* Sn₃S₂Se₄ in #12, atomically thin sheet, layer count 2: PBE+D3(BJ) (remark: doubtful) mean electron mass 0.34 electron masses
* Sb2Se3 in Pnma, neutral Sb-on-Se antisite (3-fold site), 40-atom cell: PBE+D3(BJ) (remark: doubtful) calculated widest gap near the Fermi level 0.474 eV, calculated gap between filled and empty levels 0.000 eV [lab value: undoped Sb2Se3 (Pnma): band gap = 1.18 eV (298 K)]
* InGaS₂ in #160, atomically thin sheet, layer count 3: PET-OMAD-S+D3(BJ) (machine-learned potential) cleavage energy 0.45 J/m²
* AgCuAl in #156, (11-20)-oriented surface, thickness t = 7.0 Å: PBEsol surface energy 1.21 J/m²
* InGaAl2N4 in P3m1, (11-20) surface, 6.5 Å film: HSE06@PBE electron affinity 3.89 eV
* SiGe in #156, (11-20)-oriented surface, H-passivated thin film, t = 4.0 Å: PBE distance between the film's outermost nuclei other than H 1.991 Å, shortest distance between two atoms other than H 2.356 Å
* Zn₃CdTe₄ in #215: LDA bulk modulus 53 GPa
* Pb₂SSe in #166, (11-20)-oriented surface, thickness t = 10.8 Å: revPBE (remark: doubtful: it includes the strain energy of another functional's geometry) surface energy 0.33 J/m²